r²SCAN+rVV10 predicts that BaHgPaCl6 [P-31c, No. 163] has a Cl quadrupolar coupling constant CQ (absolute value) of 5.68 MHz and a highest pure quadrupole resonance frequency of chlorine of 2.97 MHz.
r2SCAN predicts that LiBaB9O15 [R3c, No. 161] has a Ba quadrupolar coupling constant CQ (absolute value) of 52.1 MHz and a highest pure quadrupole resonance frequency of barium of 26.0 MHz.
r²SCAN+U predicts that Ag2PbMnF8 [P2/m] has a Mn quadrupolar coupling constant CQ (absolute value) of 21.2 MHz and a highest pure quadrupole resonance frequency of manganese of 6.02 MHz.
r2SCAN gives BaLaZn4 [Imm2] a La quadrupolar coupling constant CQ (absolute value) of 32.9 MHz and a highest pure quadrupole resonance frequency of lanthanum of 6.58 MHz.
r²SCAN+rVV10 predicts that MnTa2NbS8 [Pmm2, No. 25] has a Nb quadrupolar coupling constant CQ (absolute value) of 59.7 MHz and a highest pure quadrupole resonance frequency of niobium of 9.55 MHz.
r2SCAN predicts that FrPdAtO6 [P312, No. 149] has an O quadrupolar coupling constant CQ (absolute value) of 9.34 MHz and a highest pure quadrupole resonance frequency of oxygen of 2.63 MHz.
r2SCAN gives ordered Zr0.75Ti0.25Sb [R3, No. 146] a Ti quadrupolar coupling constant CQ (absolute value) of 10.3 MHz and a highest pure quadrupole resonance frequency of titanium of 2.22 MHz.
r2SCAN gives KGaGeO4 [P31c, No. 159] a Ga quadrupolar coupling constant CQ (absolute value) of 8.09 MHz, a highest pure quadrupole resonance frequency of gallium of 4.04 MHz, a germanium electric field gradient (Vzz) of 1.11 ×10²¹ V/m², an asymmetry parameter η of the Ge EFG tensor of 0.00, a Ge quadrupolar coupling constant CQ (absolute value) of 5.27 MHz and a highest pure quadrupole resonance frequency of germanium of 0.879 MHz.